crystal & space group & case & theory & mean atomic volume [Å3/atom] \\
\hline
HfVSi & P4/nmm & - & LDA & 15.2 \\
MgCdGe2As4 & C2 & I-4 order & r2SCAN & 24.9 \\